{"formula": "4H-CSi", "sg": "P63mc", "case": "substitutional lithium impurity at the silicon site, 4H polytype, quasi-cubic (k) Si site, charge -3, no free-carrier scattering, 1e20 defects/cm³, averaged over directions", "xc": "r2SCAN + T-matrix and Boltzmann transport", "remark": "this method missed its lab check on dopants that give free carriers", "κ_lat at 300 K with the defects modeled as pure mass disorder [W/(m·K)]": 360}
{"formula": "β-Si3N4", "sg": "P63/m", "case": "Fe on Si's site, charge -1, 5 unpaired electrons, no free-carrier scattering, 1e20 defects/cm³, averaged over directions", "xc": "PBEsol (partly with r2SCAN force constants) + T-matrix and Boltzmann transport", "remark": "the same calculation in r2SCAN missed its lab check on dopants that give free carriers; the defect's scattering is probably a little low; leaves out scattering by the defect's spin or reorientation; this method makes the pure crystal's conductivity far too high", "κ_lat at 300 K with the defect modeled as a pure force-constant perturbation [W/(m·K)]": 99.7}
{"formula": "corundum-type Ga2O3", "case": "substitutional arsenic impurity at the gallium site, charge +2, no free-carrier scattering, averaged over directions", "xc": "PBEsol (partly with r2SCAN force constants) + T-matrix and Boltzmann transport", "remark": "the same calculation in r2SCAN missed its lab check on dopants that give free carriers; the defect's scattering is probably a little low", "lattice heat conductivity for 1 × 10¹⁷ defects per cubic centimetre at 300 K [W/(m·K)]": 15.3, "kL (300 K, defect conc. 1e18 cm⁻³) [W/(m·K)]": 15.2, "κ_lat(300 K) at a defect concentration of 1×10¹⁹ cm⁻³ [W/(m·K)]": 15.2, "lattice heat conductivity for 1 × 10²⁰ defects per cubic centimetre at 300 K [W/(m·K)]": 14.4, "kL (300 K, defect conc. 1e21 cm⁻³) [W/(m·K)]": 10.9}
{"formula": "bixbyite In2O3", "sg": "Ia-3", "case": "Mo on In's site, C2-symmetric In site, charge +3, no free-carrier scattering, 1e20 defects/cm³", "xc": "r2SCAN + T-matrix and Boltzmann transport", "remark": "this method missed its lab check on dopants that give free carriers; the defect's scattering is probably a little low", "κ_lat at 300 K with the defect modeled as a pure force-constant perturbation [W/(m·K)]": 10.9}